Calculated properties

Pt$_{2}$Al$_{3}$ (No. 164), N interstitial defect, after kicking one platinum atom out of its site; r2SCAN meta-GGA (remark: not checked against measurements; a lower pair with a displaced host atom isn't counted); formation energy relative to that of N's most stable site (extreme Pt-rich limit, where a native defect costs no energy) 0.00 eV; formation energy relative to that of N's most stable site (extreme Al-rich limit, where a native defect costs no energy) 2.00 eV; formation energy relative to that of N's most stable site (chemical potentials midway between their two extremes) 0.70 eV
TiSi$_{2}$ (No. 63), N interstitial defect adjacent to a vacant Ti site; RPBE (remark: not checked against measurements); formation energy relative to that of N's most stable site (extreme Ti-rich limit, where a native defect costs no energy) 1.94 eV; formation energy relative to that of N's most stable site (extreme Si-rich limit, where a native defect costs no energy) 0.00 eV; formation energy relative to that of N's most stable site (chemical potentials midway between their two extremes) 0.30 eV
Zr$_{2}$Si (No. 140), N interstitial defect adjacent to a vacant Zr site; GGA-PBEsol (remark: not checked against measurements); formation energy relative to that of N's most stable site (extreme Zr-rich limit, where a native defect costs no energy) 4.94 eV; formation energy relative to that of N's most stable site (extreme Si-rich limit, where a native defect costs no energy) 2.82 eV; formation energy relative to that of N's most stable site (chemical potentials midway between their two extremes) 3.74 eV